DFT results

wurtzite Al0.75Sc0.25N alloyed with Ga at 16.7% of the cation sites, film orientation (0001), biaxial strain +3%, one Al28Sc12Ga8N48 SQS, switching path: uniform, via layered hexagonal / HSE06 on r²SCAN+rVV10 geometries / calculated energy gap (at the transition state): 3.05 eV